Simulation summary

We ran r²SCAN on SrZrNSF (Amm2) and found that its ΔH_f is -2.7 eV/atom. We ran r2SCAN+rVV10 on CrHfO5 (P4/n) and found that its ΔH_f is -2.6 eV/atom.